Simulation summary

* HfMoGe [Pnma, No. 62], (001)-oriented surface, film thickness 16.5 Å: DFT (PBEsol) D(E) averaged from about 0.2 eV below to about 0.2 eV above E_F 0.505 states/eV per atom
* Zr5Cu2In [I4/mmm, No. 139]: r2SCAN meta-GGA D(E) averaged from about 0.4 eV below to about 0.4 eV above E_F 0.875 states/eV per atom